[rev-vdW-DF2] CH3OH(a) → CH3(a) + OH(a) on Rh(111) precovered with 9.9 × 10¹⁴ CO/cm², 1.01 nm² cell (remark: not checked against measurements): reaction energy for separately adsorbed reactants and products = 0.65 eV